DFT results

Compound, System, Theory, Remark, Segregation energy from its most stable site in bulk Mo (negative if bound) (most stable site) [eV]
S at the Σ9 (221)[1-10] symmetric tilt grain boundary in bcc Mo, 1.12 solute atoms per nm², GGA-PBEsol, the same calculation in r2SCAN missed its lab check, -2.39